Computed values

H interstitial in 5:1:3 (In:Ga:Zn) amorphous In-Ga-Zn oxide, H bound to a pair of In atoms at distances of 1.78 and 2.06 Å, q = -1, no O closer to H than the one at 2.39 Å by DFT (r2SCAN) (remark: a learned potential made the glass; this method's wavenumbers just missed their lab check) -> frequency of the highest harmonic H mode 1711 cm-1, q$_{Bader}$(H) -0.44 e
H interstitial in 1:2:1 (In:Ga:Zn) amorphous In-Ga-Zn oxide, defect charge -1, Ga–H bond of 1.57 Å, H to nearest O 2.54 Å by DFT (r2SCAN) (remark: a learned potential made the glass; this method's wavenumbers just missed their lab check) -> frequency of the highest harmonic H mode 1857 cm-1, q$_{Bader}$(H) -0.39 e
H_O in a-InGaZnO$_{4}$ (cooling rate 270 K/ps), charge state -1, H–Zn bonds 1.69 and 1.72 Å, H–In bond 2.34 Å, shortest H–O distance 2.57 Å by DFT (r2SCAN) (remark: a learned potential made the glass; this method's wavenumbers just missed their lab check) -> frequency of the highest harmonic H mode 1504 cm-1, q$_{Bader}$(H) -0.47 e
interstitial H in amorphous In-Ga-Zn oxide (In:Ga:Zn = 1:1:2), charge -1, with H bonded to In at 1.78 Å, In at 1.94 Å, and 2.41 Å from the nearest O by DFT (r2SCAN) (remark: a learned potential made the glass; this method's wavenumbers just missed their lab check) -> frequency of the highest harmonic H mode 1812 cm-1, q$_{Bader}$(H) -0.44 e
H interstitial in 3:2:1 (In:Ga:Zn) amorphous In-Ga-Zn oxide, defect charge -1, Ga–H bond of 1.59 Å, H to nearest O 2.65 Å by DFT (r2SCAN) (remark: a learned potential made the glass; this method's wavenumbers just missed their lab check) -> frequency of the highest harmonic H mode 1755 cm-1, q$_{Bader}$(H) -0.43 e
O vacancy with one H inside, in amorphous InZnO (cation ratio In:Zn = 1:5), q = -1, H bound to Zn (1.85 Å), In (1.87 Å) and In (2.45 Å), with its nearest O at 2.57 Å by DFT (r2SCAN) (remark: a learned potential made the glass; this method's wavenumbers just missed their lab check) -> frequency of the highest harmonic H mode 1396 cm-1, q$_{Bader}$(H) -0.49 e
O vacancy with one H inside, in amorphous InGaO (cation ratio In:Ga = 1:1), -1 charge state, H–Ga and H–In bond lengths 1.54 and 2.02 Å, shortest H···O distance 2.27 Å by DFT (r2SCAN) (remark: a learned potential made the glass; this method's wavenumbers just missed their lab check) -> frequency of the highest harmonic H mode 2046 cm-1, q$_{Bader}$(H) -0.43 e
O vacancy with one H inside, in amorphous InZnO (cation ratio In:Zn = 1:1), -1 charge state, H–Zn and H–In bond lengths 1.66 and 1.92 Å, shortest H···O distance 2.33 Å by DFT (r2SCAN) (remark: a learned potential made the glass; this method's wavenumbers just missed their lab check) -> frequency of the highest harmonic H mode 1597 cm-1, q$_{Bader}$(H) -0.44 e